Formula  Space group  System  Theory  Result
orthorhombic EuPd2Pt2Ag  Imm2, #44  -  HSEsol  theoretical energy gap 0.00 eV
La2PdSi3  Pmm2  +1% biaxial strain in the (001) plane  PET-MAD-S 1.6 (machine-learned potential)  E(ε) − E(0) 1.574 meV/atom; average in-plane stress (σxx + σyy)/2 (tensile > 0) 1.127 GPa
Hf4PdCu  P4/mmm  -  hybrid DFT (HSE06)  volume per atom 19.2 A^3/atom
trigonal SnGe2STe2  P3m1, #156  pressurized to 2 GPa  PET-OMAD-S (machine-learned potential)  volume per atom 24.3 A^3/atom
orthorhombic Sc2Pd2AgAu  Amm2, #38  -  hybrid DFT (HSE06)  volume per atom 17.7 A^3/atom
Al5P2As2Sb  R3m  at 1.5 GPa  DFT (PBEsol)  volume per atom 22.5 A^3/atom
orthorhombic Re5Ga  Cmmm, #65  -  DFT (r2SCAN)  a 3.982 Å; unit-cell parameter b 11.04 Å; cell length c 4.005 Å; crystal density 18.88 g cm⁻³; avg. NN distance rNN 2.670 Å; shortest Re nearest-neighbour distance 2.622 Å
tetragonal SrZn2P  I-4m2, #119  -  PET-OMat-S (machine-learned potential)  stiffness matrix element C44 6.38 GPa; Poisson's ratio (Hill) 0.363; isotropic aggregate VP 3.890 km/s; transverse elastic wave velocity in the polycrystal 1.802 km/s; Debye temperature from elastic constants 214.1 K